compound  case  method  remark  stable charge with the Fermi level at the VBM of Si [e]  stable charge with the Fermi level at the CBM of Si [e]
interstitial H near the interfaces of HfO2 over SiO2 on Si(001)  0.7 Å into the Si from interface 1, the upper (001) face of Si against SiO2, bonded to 2 Si at charge +1, bonded to 1 Si at charge -1  HISS  one site in one model; shallow levels aren't counted  1  -1
H_i in the interfacial region of SiO2 on Si(111)  0.1 Å into the amorphous SiO2 from interface 2, bonded to 2 Si at charge +1, bonded to 1 Si at charge -1  DFT-HSE06  one site in one model; shallow levels aren't counted  1  -1